{"compound": "BaCuSi", "space_group": "P4/nmm", "system": "neutral H interstitial, 24-atom cell", "method": "WC", "DOS near EF (about ±0.4 eV) [states/eV per atom]": 0.541}
{"compound": "Ta3S5", "space_group": "P1", "system": "Cl substituting for S (site 7 of 10), 1 in 20", "method": "r²SCAN+D3(BJ)+SOC", "remark": "doubtful: it includes the strain energy of another functional's geometry", "ΔE_sub [eV]": 0.45}
{"compound": "tetragonal VIr", "system": "tin-on-iridium substitution (Sn_Ir), sublattice concentration 1/16", "method": "r²SCAN+SOC", "remark": "doubtful: it includes the strain energy of another functional's geometry", "ΔE_sub [eV]": 0.89}
{"compound": "Sc2Ag2Cr3WO16", "space_group": "P-4m2", "method": "r²SCAN+rVV10", "remark": "doubtful: it includes the strain energy of another functional's geometry", "ScAgCr₂O₈–ScAgW₂O₈ mixing energy (I4̄m2 endmembers as reference) [meV per atom]": -18.35}
{"compound": "K₂LiAlH₆", "space_group": "#225", "system": "neutral missing lithium atom (v_Li), calculated in a cell of 40 atoms", "method": "DFT-HSE06", "calculated width of the largest electronic gap close to EF [eV]": 3.637, "calculated energy separation between the highest filled and lowest empty states [eV]": 0.000}
{"compound": "Au2Sn3", "space_group": "P63/mmc", "system": "neutral Au vacancy, 40-atom cell, Sn-rich", "method": "MACE-MPA-0 (machine-learned potential)", "energy of formation [eV]": 0.34}
{"compound": "Ti₂Pd₂GaSb", "space_group": "#122", "method": "N12", "remark": "doubtful", "hole effective mass (harmonic mean over directions) [mₑ]": 1.144}
{"compound": "CrFe₂AlB₄", "space_group": "#47", "system": "germanium-on-aluminum substitution (Ge_Al), sublattice concentration 1/4", "method": "DFT-r2SCAN", "ΔE_sub [eV]": 1.77}
{"compound": "NbRu₃", "space_group": "#139", "system": "(100) facet, 7.7 Å slab", "method": "SOGGA", "WF [eV]": 4.43}
{"compound": "Mg₂Au₃Ag₃Hg", "space_group": "#8", "method": "MACE-MPA-0 (machine-learned potential)", "elastic-constant Debye temperature TD [K]": 175.7}
{"compound": "Ba₃NbTi₂O₉", "space_group": "#164", "system": "neutral niobium antisite on the barium site (Nb_Ba) (site 1 of 2), calculated in a cell of 30 atoms", "method": "MS-PBEl", "DOS near EF (about ±0.4 eV) [states/eV per atom]": 0.291}
{"compound": "Ba₇SrGe₄As₈", "space_group": "#1", "method": "DFT-PBEsol", "median optical transition energy [eV]": 2.688, "Ba₂GeAs₂–Sr₂GeAs₂ mixing energy (P21/c endmembers as reference) [meV per atom]": 2.254}
{"compound": "HgGe₂S₂", "space_group": "#166", "system": "(112̄0) facet, 7.1 Å slab", "method": "DFT-r2SCAN", "average distance from each atom to its closest neighbor [Å]": 2.454, "slab thickness d between the centres of the outermost atoms [Å]": 5.336, "minimum nearest-neighbour distance [Å]": 2.252}
{"compound": "TiTaAlN", "space_group": "#187", "method": "DFT-PBEsol", "volume per atom [Å3/atom]": 13.3}
{"compound": "Zr₆CuGe₂", "space_group": "#189", "method": "DFT-r2SCAN", "DOS near EF (about ±0.4 eV) [states/eV per atom]": 0.998}
{"compound": "Si₂CGe", "space_group": "#42", "system": "(100) facet, 7.0 Å slab", "method": "DFT-HSE06", "ionization potential [eV]": 5.37}
{"compound": "Sc₅Pt₄Ga", "space_group": "#123", "system": "(110) facet, 7.0 Å slab", "method": "DFT-r2SCAN", "WF [eV]": 3.82}
{"compound": "gadolinium sesquichloride", "space_group": "#12", "experimental value": "Gd2Cl3 (phase not stated): ordered moment = 5.5 μB (single crystal, for Gd, Gd1 site (octahedra bases), not saturated at 14.5 K, neutron diffraction)", "method": "DFT-r2SCAN", "largest local magnetic moment (spin contribution) [Bohr magnetons]": 7.042}
{"compound": "Au2CuSn3", "space_group": "Cmcm", "method": "DFT (LDA)", "DOS near EF (about ±0.4 eV) [states/eV per atom]": 0.377}
{"compound": "TaSiP", "space_group": "#129", "method": "r²SCAN+SOC", "DOS near EF (about ±0.2 eV) [states/eV per atom]": 0.220}
{"compound": "K₂PdZn₂Cl₈", "space_group": "#12", "method": "DFT-PBEsol", "unit cell dimension a [Å]": 11.66, "unit-cell parameter b [Å]": 6.534, "lattice constant c [Å]": 10.79, "density [g/cm3]": 2.711, "average distance from each atom to its closest neighbor [Å]": 2.355, "angle β between the conventional lattice vectors a and c [°]": 116.7}
{"compound": "In₈P₆AsSb", "space_group": "#6", "method": "DFT-r2SCAN", "unit cell dimension a [Å]": 7.364, "unit-cell parameter b [Å]": 4.251, "lattice constant c [Å]": 14.11}
{"compound": "Sr2ScGaO5", "space_group": "Cm", "method": "DFT-r2SCAN", "unit cell dimension a [Å]": 8.242, "unit-cell parameter b [Å]": 15.14, "lattice constant c [Å]": 5.712}
{"compound": "MgIrCu₂", "space_group": "#123", "system": "neutral missing iridium atom (v_Ir), vs. pure elements, 32 atoms/cell", "method": "DFT-PBEsol", "energy of formation [eV]": 1.15}